DFT results

MgRh2P (Cmcm) was studied in r2SCAN meta-GGA, where its net magnetic moment μ equals 0.00 μB/atom.